{"formula": "zincblende magnesium selenide", "expt.": "MgSe (NaCl type (B1), Fm-3m): formation enthalpy -272 kJ/mol (298 K)", "xc": "r²SCAN", "E_f [eV/atom]": -1.5}
{"formula": "Th2TeS", "sg": "P63/mmc", "xc": "r2SCAN+rVV10", "E_f [eV/atom]": -1.6}